YbZn in Cmcm, orthorhombic / r²SCAN / energy of formation -0.31 eV per atom